Within PBEsol on r2SCAN+rVV10 geometries, perovskite SrZrO$_3$ with 1 Mg_Zr and 1 W_Zr substitutions in 8 formula units (most stable configuration found, fully relaxed, P-1 symmetry, pseudocubic a ≤ b ≤ c) (remark: not checked against measurements) is found to have an average Born effective charge of W along the a axis of 8.15 e, an average Z*$_{bb}$(W) of 8.29 e, an average Born effective charge of W along the c axis of 6.45 e, an average Born effective charge of Mg along the a axis of 2.44 e, an average Z*$_{bb}$(Mg) of 2.46 e and an average Born effective charge of Mg along the c axis of 2.75 e.
perovskite BaZrO$_3$ with 1 Mg_Zr and 1 W_Zr substitutions in 8 formula units (most stable configuration found, fully relaxed, C2/m symmetry, pseudocubic a ≤ b ≤ c) was studied in PBEsol on r2SCAN+rVV10 geometries (remark: not checked against measurements; its symmetry isn't settled), where its average Born effective charge of W along the a axis equals 8.23 e, its average Z*$_{bb}$(W) equals 8.23 e, its average Born effective charge of W along the c axis equals 6.54 e, its average Born effective charge of Mg along the a axis equals 2.51 e, its average Z*$_{bb}$(Mg) equals 2.51 e and its average Born effective charge of Mg along the c axis equals 2.73 e.